r2SCAN+rVV10 run on α-cristobalite SiO2(101) with 4.9 single silanols per nm², band of the O-H stretch of hydrogen-bonded OH bonded to Si (mixed with the O-H stretch of weakly hydrogen-bonded OH bonded to Hf and Si; the lower in wavenumber of 2 such; one mode per cell) at the reacting site after the step O-HfCl3* + HCOOH → O-HfCl2(O2CH)* + HCl (earlier: HfCl4 binds at O-H and loses Cl as HCl), 1.6 nm² cell (remark: not checked against measurements; the product may have lower forms) finished: out-of-plane IR intensity per cell = 100 km/mol